DFT results

Within HSE06 on r2SCAN geometries, a Ga atom (bonded to 5 O at 1.87 to 2.13 Å) in In-Ga-O in the amorphous phase (In:Ga at. ratio 1:5) (melt-quench model no. 5, without defects) (remark: such values missed their lab check; a learned potential made the glass) is found to have a ⁷¹Ga NMR quadrupolar coupling parameter C_Q of -12.1 MHz.
Within HSE06 on r2SCAN geometries, a Ga atom (bonded to 5 O; 3.77 Å from the defect) at interstitial H (charge -1; as a hydroxyl; nearest metals Ga at 2.4 Å, Ga at 2.6 Å, Ga at 3.0 Å, Ga at 3.4 Å and Ga at 3.4 Å) in a-Ga2O3 (remark: such values missed their lab check; a learned potential made the glass; metals trap two of the electrons; includes a lasting rearrangement of the glass) is found to have a ⁷¹Ga NMR quadrupolar coupling parameter C_Q of -29.3 MHz.
A Ga atom (bonded to 4 O; 2.72 Å from the defect) at an O vacancy (charge +2; the missing O was bonded to 1 Ga and 2 Zn; nearest metals Zn at 2.2 Å, Zn at 2.3 Å, Ga at 2.7 Å, Ga at 3.1 Å and Zn at 3.3 Å) in Ga-Zn-O in the amorphous phase (Ga:Zn at. ratio 1:5) was studied in LAK on r2SCAN geometries (remark: such values missed their lab check; a learned potential made the glass; includes a lasting rearrangement of the glass), where its ⁷¹Ga NMR quadrupolar coupling parameter C_Q equals 17.9 MHz.
Within HSE06 on r2SCAN geometries, a Ga atom (bonded to 4 O; 2.98 Å from the defect) at interstitial H (charge -1; as H on metal; nearest metals In at 1.8 Å, In at 2.0 Å, Ga at 2.7 Å, Ga at 2.9 Å and Ga at 3.0 Å) in In-Ga-O in the amorphous phase (In:Ga at. ratio 1:2) (remark: such values missed their lab check; a learned potential made the glass; usually not the lowest form at this charge) is found to have a ⁷¹Ga NMR quadrupolar coupling parameter C_Q of 10.1 MHz.
A Ga atom (bonded to 4 O; 3.14 Å from the defect) at an O vacancy with one H 2.3 Å away (charge -1; as H on metal; the missing O was bonded to 2 In and 2 Zn; the metals nearest to the vacant site are Zn at 1.6 Å, In at 1.8 Å, Zn at 1.9 Å, In at 2.3 Å and Ga at 3.4 Å) in amorphous InGaZnO4 (cooled at 270 K/ps) was studied in r2SCAN (remark: such values missed their lab check; a learned potential made the glass; it may ionize in a larger cell; metals trap two of the electrons, and in HSE06 such forms are almost never as stable as charge +1), where its ⁷¹Ga NMR quadrupolar coupling parameter C_Q equals 20.2 MHz and its asymmetry η_Q of the quadrupole coupling tensor equals 0.74.
A Ga atom (bonded to 4 O; 3.86 Å from the defect) at an O vacancy holding one H (charge -1; as H on metal; the missing O was bonded to 1 In and 2 Ga; nearest metals In at 1.8 Å, Ga at 1.8 Å, Ga at 2.4 Å, Zn at 2.8 Å and In at 2.9 Å) in amorphous In-Ga-Zn-O (In:Ga:Zn = 2:3:1) was studied in HSE06 on r2SCAN geometries (remark: such values missed their lab check; a learned potential made the glass; metals trap two of the electrons, and in HSE06 such forms are almost never as stable as charge +1), where its ⁷¹Ga NMR quadrupolar coupling parameter C_Q equals 13.5 MHz.
Within LAK on r2SCAN geometries, a Ga atom (with a share of the trapped electrons; neighbours O at 1.90, 1.95 and 1.97 Å; nearest metal Ga at 2.46 Å; 1.67 Å from the defect) at an O vacancy (charge 0; the missing O was bonded to 3 Ga; nearest metals Ga at 1.4 Å, Ga at 1.7 Å, Ga at 2.0 Å, Ga at 3.3 Å and Ga at 3.7 Å) in amorphous In-Ga-Zn oxide (In:Ga:Zn = 1:4:1) (remark: such values missed their lab check; a learned potential made the glass; includes a lasting rearrangement of the glass) is found to have a ⁷¹Ga NMR quadrupolar coupling parameter C_Q of -28.2 MHz and an asymmetry η_Q of the quadrupole coupling tensor of 0.83.
Within r2SCAN, a Ga atom (bonded to 5 O at 1.92 to 1.95 Å) in amorphous In-Ga-Zn-O (In:Ga:Zn = 3:2:1) (melt-quench model no. 3, without defects) (remark: such values missed their lab check; a learned potential made the glass) is found to have a ⁷¹Ga NMR quadrupolar coupling parameter C_Q of 12.9 MHz and an asymmetry η_Q of the quadrupole coupling tensor of 0.87.
Within HSE06 on r2SCAN geometries, a Ga atom (bonded to 5 O; 3.87 Å from the defect) at an O vacancy holding two H (charge +2; as one H on metal and a hydroxyl; the missing O was bonded to 3 Ga; nearest metals Ga at 1.8 Å, Ga at 2.0 Å, Ga at 2.2 Å, Ga at 3.1 Å and Zn at 3.6 Å) in Ga-Zn-O in the amorphous phase (Ga:Zn at. ratio 5:1) (remark: such values missed their lab check; a learned potential made the glass) is found to have a ⁷¹Ga NMR quadrupolar coupling parameter C_Q of 30.7 MHz.
Within LAK on r2SCAN geometries, a Ga atom (bonded to 4 O; 3.89 Å from the defect) at interstitial H (charge +1; as a hydroxyl; nearest metals Ga at 2.4 Å, Zn at 2.5 Å, Ga at 2.6 Å, Zn at 3.1 Å and Zn at 3.1 Å) in Ga-Zn-O in the amorphous phase (Ga:Zn at. ratio 1:1) (remark: such values missed their lab check; a learned potential made the glass; includes a lasting rearrangement of the glass) is found to have a ⁷¹Ga NMR quadrupolar coupling parameter C_Q of -10.0 MHz.
Within r2SCAN, a Ga atom (bonded to 4 O; 3.70 Å from the defect) at interstitial H (charge -1; as H on metal; nearest metals Zn at 1.6 Å, Ga at 1.9 Å, Ga at 2.9 Å, Ga at 2.9 Å and Ga at 3.0 Å) in amorphous Ga-Zn oxide (Ga:Zn = 2:1) (remark: such values missed their lab check; a learned potential made the glass; usually not the lowest form at this charge) is found to have a ⁷¹Ga NMR quadrupolar coupling parameter C_Q of 13.9 MHz and an asymmetry η_Q of the quadrupole coupling tensor of 0.84.
A Ga atom (with a share of the trapped electrons; neighbours O at 1.85, 1.87 and 1.94 Å; nearest metal Ga at 2.45 Å; 1.4 Å from the defect) at an O vacancy (charge 0; the missing O was bonded to 3 Ga; nearest metals Ga at 1.4 Å, Ga at 1.9 Å, Ga at 2.3 Å, In at 3.4 Å and Ga at 3.7 Å) in In-Ga-O in the amorphous phase (In:Ga at. ratio 1:1) was studied in HSE06 on r2SCAN geometries (remark: such values missed their lab check; a learned potential made the glass), where its ⁷¹Ga NMR quadrupolar coupling parameter C_Q equals 14.6 MHz and its asymmetry η_Q of the quadrupole coupling tensor equals 0.66.
Within LAK on r2SCAN geometries, a Ga atom (bonded to 4 O; 3.19 Å from the defect) at an O vacancy holding two H (charge +2; as one H on metal and a hydroxyl; the missing O was bonded to 1 Ga and 3 Zn; nearest metals Ga at 1.7 Å, Zn at 2.1 Å, Zn at 2.3 Å, Zn at 2.9 Å and Ga at 3.4 Å) in Ga-Zn-O in the amorphous phase (Ga:Zn at. ratio 1:2) (remark: such values missed their lab check; a learned potential made the glass; the sign means little, as η is near 1) is found to have a ⁷¹Ga NMR quadrupolar coupling parameter C_Q of -11.0 MHz.
A Ga atom (bonded to 4 O; 3.34 Å from the defect) at interstitial H (charge -1; as H on metal; nearest metals Ga at 1.6 Å, Zn at 2.1 Å, In at 2.8 Å, Zn at 3.0 Å and Zn at 3.2 Å) in amorphous In-Ga-Zn-O (In:Ga:Zn = 1:2:1) was studied in LAK on r2SCAN geometries (remark: such values missed their lab check; a learned potential made the glass; usually not the lowest form at this charge), where its ⁷¹Ga NMR quadrupolar coupling parameter C_Q equals 10.6 MHz.
A Ga atom (with a share of the trapped electrons; neighbours O at 1.92, 1.93 and 1.94 Å; nearest metal Zn at 2.56 Å; 1.55 Å from the defect) at an O vacancy (charge 0; the missing O was bonded to 2 Ga and 2 Zn; nearest metals Zn at 1.5 Å, Ga at 1.5 Å, Zn at 2.3 Å, Ga at 2.3 Å and Ga at 3.5 Å) in amorphous In-Ga-Zn-O (In:Ga:Zn = 1:3:2) was studied in HSE06 on r2SCAN geometries (remark: such values missed their lab check; a learned potential made the glass), where its ⁷¹Ga NMR quadrupolar coupling parameter C_Q equals -17.9 MHz and its asymmetry η_Q of the quadrupole coupling tensor equals 0.77.
Within HSE06 on r2SCAN geometries, a Ga atom (bonded to 5 O; 3.67 Å from the defect) at an O vacancy with one H 3.6 Å away (charge -1; as H on metal; the missing O was bonded to 3 In; the metals nearest to the vacant site are Ga at 1.7 Å, In at 1.7 Å, In at 2.3 Å, In at 3.1 Å and In at 3.1 Å) in amorphous In-Ga-Zn-O (In:Ga:Zn = 3:1:1) (remark: such values missed their lab check; a learned potential made the glass; it may ionize in a larger cell; metals trap two of the electrons, and in HSE06 such forms are almost never as stable as charge +1; the sign means little, as η is near 1) is found to have a ⁷¹Ga NMR quadrupolar coupling parameter C_Q of 7.0 MHz.
Within HSE06 on r2SCAN geometries, a Ga atom (bonded to 4 O at 1.83 to 1.89 Å) in In-Ga-O in the amorphous phase (In:Ga at. ratio 2:1) (melt-quench model no. 7, without defects) (remark: such values missed their lab check; a learned potential made the glass; the sign means little, as η is near 1) is found to have a ⁷¹Ga NMR quadrupolar coupling parameter C_Q of 14.0 MHz.